Calculated properties

AlTaN2O (C2/m), (001) in-plane biaxial strain of +0.8% by SevenNet-l3i5 (machine-learned potential) → atomic volume 12.2 Å³ per atom
InBPSb (Pmm2) by SevenNet-l3i5 (machine-learned potential) (remark: without LO-TO splitting) → ω_max(Γ) 704 cm^-1